Task: estimate the r2SCAN on HSE06 geometries result for S on C's site next to vanadium (V, which isn't a vacancy) on Si's site in 4H-SiC in P63mc (4H polytype, charge 0, spin 3/2, on the quasi-cubic site of C and the quasi-cubic site of Si, about Cs symmetry, nucleus: C with 3 Si at 1.81 to 1.83 Å and 1 V at 2.02 Å, 2.02 Å from the atom with the most spin).
Answer: local spin population from Voronoi analysis 0.028 electrons

Q: What does DD-PBE0 on HSE06 geometries give for Pb on Hf's site in monoclinic HfO2 in P21/c (charge +1, spin 1/2, about C1 symmetry, nucleus: Hf with 7 O at 2.04 to 2.22 Å, 2.17 Å from the atom with the most spin)?
A: The local spin population from Voronoi analysis is -0.013 electrons.